First-principles data

## a-InGaZnO$_4$, 14 O atoms (those within 4 Å of the defect) at an O vacancy (charge 0; the missing O was bonded to 1 In, 1 Ga and 1 Zn; nearest metals Zn at 1.6 Å, Ga at 1.9 Å, In at 1.9 Å, Ga at 2.6 Å and Ga at 3.0 Å)
DFT (r2SCAN) results
remark: not checked against measurements; a learned potential made the glass
mean initial-state O 1s binding-energy shift (relative to the same atoms without the defect): -0.08 eV

## the gas-phase dissociation Si(OH)(OtBu)2 → Si(OH)(OtBu) + OtBu
B2GP-PLYP-D3(BJ)//ωB97X-D3(BJ) results
remark: not checked against measurements
bond dissociation energy at 0 K: 3.01 eV

## layered hexagonal (held flat) ZnO with Mg on 50% of the cation sites, with the dopants confined to every second basal plane, stress-free, Zn24Mg24O48 cell
r2SCAN+rVV10 results
remark: not checked against measurements
lattice constant a: 3.462 Å
lattice constant c: 4.263 Å

## aqueous conversion of [Ta(O2)3(H2O)2]⁻ (distorted dodecahedral, singlet, ligand bound by 6 O) to [Ta(HO2)(O2)2(OH)(H2O)]⁻ (dodecahedral, singlet, ligand bound by 5 O and 1 OH, protonated at coordinated O), balanced by liquid water; ligand, in any protonation state: peroxide
LC-ωPBE-D3(BJ)/SMD//B3LYP-D4 with no outer waters results
remark: not checked against measurements
standard Gibbs energy change at 25 °C: 0.3 kJ/mol